## Ba6NiCu intermetallic in P-31c
r²SCAN results
magnetization M: 0.06 μB/atom

## Tl2MoCl2F4 in C2/m
r²SCAN+U results
distance between the nearest molybdenum and fluorine atoms: 1.94 Å
distance between the nearest molybdenum and chlorine atoms: 2.46 Å
distance between the nearest thallium and fluorine atoms: 2.94 Å

## Rh4Pt3Sn in C2/m
r²SCAN results
real part ε1 of the complex permittivity for 633 nm light: -20
imaginary permittivity ε″ at 633 nm: 24

## Cu2V2O7 in P-1
r²SCAN results
energy above the convex hull: 6 meV per atom
E_coh per atom: 5.25 eV atom⁻¹
density: 4.24 g/cc
experimental value: Cu2V2O7 (β (ziesite), C2/c): density = 3.86 g/cm³ (measured specific gravity, synthetic)